First-principles data

one cesium atom on a free-standing, defect-free hexagonal BN monolayer, as adsorbed, periodic sheet model with 72 atoms by r²SCAN+rVV10 => absolute HOMO level on the vacuum scale, atom side -2.33 eV, LUMO level, with the atom-side vacuum level as zero -1.59 eV
single Mg adatom on a free-standing pristine hexagonal SiO$_2$ bilayer, as adsorbed, periodic sheet model with 84 atoms by HSE06+rVV10 on r²SCAN+rVV10 geometries => absolute HOMO level on the vacuum scale, atom side -4.98 eV, LUMO level, with the atom-side vacuum level as zero -2.28 eV
single Sb atom on freestanding 1H-WSe$_2$ monolayer with two adjacent Se vacancies in the top Se layer, as adsorbed, incident from above, supercell with 79 atoms in the sheet by HSE06+rVV10 on r²SCAN+rVV10 geometries => absolute HOMO level on the vacuum scale, atom side -5.56 eV, LUMO level, with the atom-side vacuum level as zero -5.01 eV
isolated Li atom on suspended defect-free single-layer h-BN, strained 2% biaxially in tension, as adsorbed, periodic sheet model with 72 atoms by r²SCAN+rVV10 => absolute HOMO level on the vacuum scale, atom side -2.93 eV, LUMO level, with the atom-side vacuum level as zero -1.73 eV